Computed values

| Formula | Symmetry | Method | ρλ product along the least favorable axis [×10⁻¹⁶ Ω m²] |
|---|---|---|---|
| orthorhombic B6 Fe2 Y1 | Immm, No. 71 | DFT (r2SCAN) | 42.0 |